{"compound": "zircon-type hafnium silicate", "system": "Ni_Si defect", "method": "DFT (r2SCAN)", "nearest-neighbour Ni–O distance, charge state -1 [angstrom]": 1.79, "displacement of Ni from the lattice site in charge state -1 [angstrom]": 0.00, "nearest-neighbour Ni–O distance, charge state -2 [angstrom]": 1.84, "displacement of Ni from the lattice site in charge state -2 [angstrom]": 0.10, "nearest-neighbour Ni–O distance, charge state -3 [angstrom]": 1.88, "displacement of Ni from the lattice site in charge state -3 [angstrom]": 0.04}
{"compound": "ceria (CeO2)", "space_group": "Fm-3m", "system": "interstitial Ni", "method": "hybrid DFT (HSE06)", "remark": "this charge state isn't settled", "nearest-neighbour Ni–O distance, charge state +6 [angstrom]": 1.85, "nearest-neighbour Ni–O distance, charge state +5 [angstrom]": 1.88, "nearest-neighbour Ni–O distance, charge state +2 [angstrom]": 2.15, "nearest-neighbour Ni–O distance, charge state +1 [angstrom]": 2.04, "nearest-neighbour Ni–O distance, charge state 0 [angstrom]": 2.08}